Calculated properties

| Crystal | System | Theory | Remark | Areal number density of film Zr to electrode Al contacts [per nm²] | Shortest Zr(film)–Al(electrode) distance [Å] | Average Zr–Al contact length (Zr in the film, Al in the electrode) [Å] | Areal number density of film Hf to electrode Al contacts [per nm²] | Shortest Hf(film)–Al(electrode) distance [Å] | Average Hf–Al contact length (Hf in the film, Al in the electrode) [Å] |
|---|---|---|---|---|---|---|---|---|---|
| a shorted capacitor of polar (Pca21) Hf0.5Zr0.5O2 (001) between RuAl(110) electrodes | 8 cation planes thick, ordered alloy, CsCl-type RuAl strained to fit the film, abrupt single-domain model, polarization counted from cubic fluorite, with 1/2 O removed for each outermost cation at its top interface, polarized away from the top interface, at the interface that the polarization points away from | r2SCAN+rVV10 | not checked against measurements | 6.3 | 2.87 | 3.22 | 5.0 | 3.07 | 3.25 |